Calculated properties

O dangling bond (backed by one Si) with added H near the interface of amorphous SiO2 on monolayer MoS2, depth in a-SiO2 = 0.8 Å, relative to interface 2 | HSE06+D3(BJ) (remark: one site in one model; shallow levels aren't counted; a lower structure may be missing) | stable charge across the gap of monolayer MoS2: 0.00 e
O vacancy in the near-interface region of amorphous Al2O3 on a single MoS2 layer, at a depth of 5.2 Å in amorphous Al2O3 from interface 1, 3-fold coordinated by Al | TASK (remark: one site in one model; shallow levels aren't counted; a lower structure may be missing) | stable charge across the gap of monolayer MoS2: 2 e